First-principles data

DFT-r2SCAN run on amorphous phase of In-Ga-Zn-O with 1:4:1 cation stoichiometry, O atom (bonded to 3 In and 1 Ga; 2.69 Å from the defect) at an O vacancy holding one H (charge +1; as H on metal; the missing O was bonded to 2 Ga; nearest metals Ga at 1.8 Å, Ga at 2.4 Å, Zn at 2.7 Å, Ga at 2.9 Å and Zn at 3.0 Å) (remark: not checked against measurements; a learned potential made the glass; without the cell's charged background, about 0.2 eV higher per unit of positive charge; with the core hole its sign may differ) finished: initial-state O 1s core-level binding energy shift relative to the O average in the defect-free film = 0.00 eV, initial-state oxygen 1s core-electron binding energy minus that of the same atom without the defect = 0.06 eV
DFT-r2SCAN run on amorphous phase of In-Ga-Zn-O with 1:3:6 cation stoichiometry, Zn atom (bonded to 4 O; 2.78 Å from the defect) at interstitial H (charge -1; as a hydroxyl; nearest metals Ga at 2.3 Å, Zn at 2.3 Å, Zn at 2.6 Å, Zn at 2.7 Å and Zn at 2.8 Å) (remark: such values missed their lab check; a learned potential made the glass; metals trap two of the electrons, and in HSE06 such forms are almost never as stable as charge +1) finished: ⁶⁷Zn quadrupole coupling constant (C_Q) = 25.5 MHz, quadrupolar asymmetry parameter ηQ = 0.54